First-principles data

HfZrTiN3 in No. 156 | RPBE | heat of formation: -1.54 eV/atom
Cd3S2Se in I-4m2 | DFT (PBEsol) | heat of formation: -0.60 eV/atom
GeSiN2O in No. 9 | MACE-MPA-0 (machine-learned potential) | heat of formation: -1.18 eV/atom
ReMoSe4 in No. 11 | DFT (PBE) (remark: doubtful: it includes the strain energy of another functional's geometry) | heat of formation: -0.39 eV/atom
ordered Ga0.5Al0.5Sb in No. 31 | r2SCAN+D4 | heat of formation: -0.22 eV/atom
bismuth chromite (BiCrO3) in No. 155 | DFT (r2SCAN) | heat of formation: -1.64 eV/atom
KFe2BiAs in I4mm | DFT (PBEsol) | heat of formation: -0.09 eV/atom
Sr2HfSiO6 in Fm-3m | r2SCAN+D3(BJ)-ATM | heat of formation: -3.44 eV/atom